Calculated properties

We ran DFT (PBEsol) on Br$_\text{O}$ in corundum (Al$_2$O$_3$) (q = +1) and found that its d(Br–Al) for the 2 closest Al atoms is 2.19 Å, its stretching force constant between bromine and each of its 2 nearest aluminum atoms is 13.7 eV/Å², its 3rd to 4th shortest Br–Al interatomic distance is 2.31 Å and its Br–Al bond-stretching force constant k (3rd–4th closest Al atoms) is 8.3 eV/Å².